Simulation summary

r2SCAN predicts that alpha-Ga5Fe6 has a maximum on-site magnetic moment of 2.74 μ_B, a magnetization of 1.20 T, a magnitude of the spin polarisation P at the Fermi energy of 42 % and a magnetic energy difference ΔE = E_other − EFM (lowest-energy other order) of 83 meV per magnetic atom.
r2SCAN predicts that S_{i} in Zr4MgN5 [I4/m] (remark: with one N atom pushed out of its site, with the framework broken) has an Eb of one added S atom of -4.54 eV.